SrV2O5 [Pmmn] | hybrid DFT (HSE06) | site magnetic moment (max.): 0.70 Bohr magnetons | saturation magnetization: 0.00 T | E(lowest non-FM order) − E(FM): -13 meV per magnetic atom
InGeTe [R-3m] | r2SCAN+rVV10 | V/N: 31.1 A^3/atom
SbAsSe3 [Pnma] | r2SCAN+D4 | density: 5.54 g/cm³ | decomposition energy ΔE_d (compound minus competing phases): 17 meV/atom
Ba2SrTi2O7 [I4mm, #107] | r2SCAN+rVV10 | density: 5.77 g/cm³ | decomposition energy ΔE_d (compound minus competing phases): 10 meV/atom | cohesive energy per atom: 6.43 eV atom⁻¹
B1 CaO(210) surface | the study of adsorption in HSE06 (starting from r2SCAN's structures) | F adsorption energy (HSE06): 0.242 eV
Bi8RuSb3S16Br4 [C2/m, #12] | r2SCAN+rVV10 | formation energy: -0.46 eV atom⁻¹
YPdGa2(112) surface [Cmcm, #63] | r2SCAN+rVV10 | work function φ: 4.03 eV
ScP5 [P21/m, #11] | DFT (r2SCAN) | V/N: 18.7 A^3/atom
Ba3Nb16O23 [Cmmm] | DFT (r2SCAN) | density: 6.90 g/cm³ | decomposition energy ΔE_d (compound minus competing phases): -6 meV/atom | cohesive energy per atom: 6.78 eV atom⁻¹ | DOS at E_F: 0.17 per eV per atom
Y8TiV7O32 [I-4] | B3LYP | formation energy: -3.28 eV atom⁻¹
ordered Hf0.2Zr0.8C(110) surface [I4/mmm, #139] | DFT (PBEsol) | work function φ: 4.19 eV
Ag2CdSiS4 [I-42m, #121], Ni dopant on an Ag site | r2SCAN, against HSE06's band edges | donor transition level below the conduction band minimum: 1.15 eV | deepest defect transition level, from the nearer of the VBM and CBM: 0.95 eV | defect PL peak position: 0.89 eV | classical capture barrier: 0.77 eV
BaAg2S2 [P-3m1, #164], spin polarization neglected | r2SCAN+rVV10 | density: 5.86 g/cm³ | cohesive energy per atom: 4.00 eV atom⁻¹
MgZrO3 [I4/mcm, #140] | hybrid DFT (HSE06) | calculated electronic band gap: 3.59 eV
MgHfN2 [R-3m, #166] | r2SCAN, of the electrons alone, at long wavelengths | refractive index: 2.679 | birefringence: 0.383
LiBeBO3 [P21/c] | G0W0 from r2SCAN | calculated QP gap at the G0W0 level: 9.84 eV